DFT results

When TiCrB₄ (space group Immm) is calculated with r²SCAN, the density is 4.85 g/cc, the signed distance to the hull of all other phases (positive above) is 23 meV per atom, the cohesive energy (E_coh) is 6.18 eV per atom and the total DOS at the Fermi energy is 0.19 per eV per atom. We ran r2SCAN+U on CaFe₄V₂O₁₂ (space group P6₃/mmc) and found that its density is 3.93 g/cc and its signed distance to the hull of all other phases (positive above) is 76 meV per atom. We ran r²SCAN on Mn₂Al₉ (space group Cmcm) and found that its density is 3.56 g/cc, its signed distance to the hull of all other phases (positive above) is 23 meV per atom, its cohesive energy (E_coh) is 3.67 eV per atom and its total DOS at the Fermi energy is 0.39 per eV per atom. We ran GGA-PBEsol on ScZr₈Co₉Ni₃Sn₉ (space group P31m) and found that its density is 8.29 g/cc, its signed distance to the hull of all other phases (positive above) is 2 meV per atom and its total DOS at the Fermi energy is 0.57 per eV per atom.